## Sn2Ca3O7 [Cmc21]
r²SCAN results
highest infrared-active longitudinal optical mode frequency: 707 cm^-1

## SrBa5Te6 [C2/m], hole transport
HSE06 with spin–orbit coupling results
Seebeck coefficient at 300 K and a carrier concentration of 1e+18 cm⁻³: 470 μV K⁻¹
Seebeck coefficient at 300 K and a carrier concentration of 1e+19 cm⁻³: 275 μV K⁻¹
Seebeck coefficient at 300 K and a carrier concentration of 1e+20 cm⁻³: 108 μV K⁻¹
Seebeck coefficient at 300 K and a carrier concentration of 1e+21 cm⁻³: 38 μV K⁻¹

## chalcopyrite silver aluminium diselenide, at 300 K
r²SCAN results
median MFP of heat-carrying phonons: 9.5 nm
median group velocity of heat-carrying phonons: 1.4 km s⁻¹
median relaxation time of heat-carrying phonons: 6.1 ps

## GeAsS [Pnna]
HSE06 results
electronic dielectric constant: 7.51
refractive index: 2.74
refractive index anisotropy (Δn): 0.386
sub-bandgap reflectance: 0.217
electronic polarizability: 11.8 Å³ per formula unit